Simulation summary

the sodium silver niobium sulfide NaAg2NbS4 (I-42m, #121) was studied in SevenNet-l3i5 (machine-learned potential), where its formation energy from the elements equals -0.7 eV atom⁻¹.

Within PBEsol, InNbC2 (P63mc) is found to have a frequency of the lowest Γ-point optical mode (negative values denote imaginary frequencies) of 53.84 cm⁻¹.

Within r2SCAN, GaAl5P3As3 (P3m1) (-1% biaxial strain in the (0001) plane) is found to have a lattice constant a of 3.902 Å, a lattice parameter c of 19.41 Å, a D_calc of 3.389 g/cm³, a mean nearest-neighbour distance of 2.388 Å, a min. Al–1NN distance of 2.368 Å and a maximum first-shell bond length around aluminum of 2.453 Å.

Ga3NPAs (P3m1, #156) was studied in PET-OMat-S (machine-learned potential), where its formation energy from the elements equals -0.2 eV atom⁻¹.